Simulation summary

crystal, symmetry, system, theory, remark, result
SnSSe, -, "2D form, uniaxial strain εyy = +1.5%, y in-plane and ⊥ shortest lattice vector", CHGNet 0.3.0 (machine-learned potential), -, strain energy 0.506 meV atom⁻¹; 2D uniaxial stress σ (positive in tension) 0.266 N/m
CoSb3 skutterudite, -, under uniaxial strain of +0.5% in the [111] direction, DFT (PBE), -, strain energy 0.217 meV atom⁻¹; applied uniaxial stress (σ > 0 for tension) 0.623 GPa
monoclinic LaLuTa2O8, C2, (001) in-plane biaxial strain of +1%, PET-OMat-S+D3(BJ) (machine-learned potential), -, strain energy 1.732 meV atom⁻¹; direction-averaged in-plane stress σip (positive for tension) 2.061 GPa
cubic Ba2TiSnO6, Fm-3m, (001) in-plane biaxial strain of -1.2%, rigid-ion Morse (force field), -, strain energy 3.036 meV atom⁻¹; direction-averaged in-plane stress σip (positive for tension) -3.099 GPa
Cs4SeS4, P-43m, +4.5% biaxial strain in the (111) plane, PET-MAD-S 1.6 (machine-learned potential), -, strain energy 10.19 meV atom⁻¹; direction-averaged in-plane stress σip (positive for tension) 0.921 GPa
ZrGe3O8, C222, -0.5% biaxial strain in the (001) plane, rigid-ion Morse (force field), -, strain energy 0.557 meV atom⁻¹; direction-averaged in-plane stress σip (positive for tension) -1.606 GPa
trigonal MgZn5O6, P3m1, "under biaxial strain of +2% in the (0001) plane, other dimensions fixed", rigid-ion Morse (force field), -, strain energy 9.375 meV atom⁻¹; direction-averaged in-plane stress σip (positive for tension) 6.110 GPa
trigonal PdNiIn3, P3m1, "+1.5% [11-20] uniaxial strain, lateral dimensions fixed", MACE-MPA-0 (machine-learned potential), -, strain energy 1.698 meV atom⁻¹; applied uniaxial stress (σ > 0 for tension) 1.831 GPa
hexagonal ordered In0.5Ga0.5S, P6_3mc, (0001) in-plane biaxial strain of +1.5%, PET-MAD-S 1.6+D3(BJ) (machine-learned potential), -, strain energy 3.732 meV atom⁻¹; direction-averaged in-plane stress σip (positive for tension) 1.618 GPa
tetragonal SrZrO3, -, under uniaxial strain of +1.6% in the [001] direction, BLYP, -, strain energy 2.933 meV atom⁻¹; applied uniaxial stress (σ > 0 for tension) 3.905 GPa
cubic Be4ReGa, F-43m, under uniaxial strain of +1% in the [111] direction, DFT (PBEsol), doubtful, strain energy -0.027 meV atom⁻¹
hexagonal GdCo3B2, P6/mmm, under uniaxial strain of +1.5% in the [0001] direction, SevenNet-l3i5 (machine-learned potential), -, strain energy 0.884 meV atom⁻¹; applied uniaxial stress (σ > 0 for tension) 1.748 GPa
cooperite (PtS), -, (001) in-plane biaxial strain of -0.75%, DFT (PBE), -, strain energy 1.082 meV atom⁻¹; direction-averaged in-plane stress σip (positive for tension) -1.164 GPa
NaLaTi2O6, Amm2, +1.2% biaxial strain in the (010) plane, SevenNet-0+D3(BJ) (machine-learned potential), -, strain energy 3.151 meV atom⁻¹; direction-averaged in-plane stress σip (positive for tension) 3.509 GPa
monoclinic In5GaNAs5, Cm, under uniaxial strain of +0.75% in the [001] direction, PET-OMat-S (machine-learned potential), -, strain energy 0.289 meV atom⁻¹; applied uniaxial stress (σ > 0 for tension) 0.466 GPa
cubic Na3SbSe4, I-43m, -1.2% biaxial strain in the (001) plane, SevenNet-0 (machine-learned potential), -, strain energy 0.788 meV atom⁻¹; direction-averaged in-plane stress σip (positive for tension) -0.397 GPa